First-principles data

monoclinic Sc3LaAs4Se4 (Pm) was studied in HSE06 hybrid DFT, where its theoretical E_g equals 0.4 eV.

Within HSE06 hybrid DFT, monoclinic Al2InNAsP (Pm) is found to have a theoretical E_g of 0.3 eV.

Within HSE06 hybrid DFT, rhombohedral CsICl6 (R-3) (-4.5% (0001) biaxial strain, out-of-plane dimension fixed) is found to have a theoretical E_g of 3.3 eV.

Within r2SCAN meta-GGA, ZrRuSi (Pnma) (+2.4% uniaxial strain along [001]) is found to have a theoretical E_g of 0.0 eV. As measured, unstrained ZrRuSi (Fe2P type, P-62m) has a band gap of 0 eV (a metal, no gap).